{"compound": "HfGeTe₄", "space_group": "Cmc2₁", "method": "r²SCAN+rVV10", "m_h* along the heaviest direction [m0]": 0.88, "VB1–VB2 splitting at the VBM [eV]": 0.30, "minimum energy separation to the next conduction band for states near the CBM [eV]": 0.00, "minimum splitting between the top two valence bands near the VBM [eV]": 0.20, "energy separation between the CBM and the opposite-spin conduction band edge [eV]": 0.00, "absolute VBM offset between spin channels [eV]": 0.00}